calcite-type scandium orthoborate / HSE06 hybrid DFT / calculated least direct gap 6.30 eV
(110)-oriented Mn5Li2Si5O16 surface in P1, No. 1 / r2SCAN+U / surface energy 0.96 J/m2
ScTe5 in Cmcm, No. 63 / r2SCAN+rVV10 / net magnetic moment 0.00 μB/atom
Zn10Rh18VB8 in P4/mbm, No. 127 / r2SCAN meta-GGA (remark: the magnetic order is undecided) / net magnetic moment 0.02 μB/atom
SnNiLi2O4 in P2/m, No. 10 / r2SCAN+U / calculated least direct gap 2.81 eV
Y6Ag5Tl in Cmmm, (021) surface / r2SCAN meta-GGA / work function 3.05 eV
Sc2LaO4 in Cmcm, No. 63 / r2SCAN meta-GGA / formation energy -3.59 eV/atom
GeTe7S16 in R-3m / HSE06+D3 / net magnetic moment 0.00 μB/atom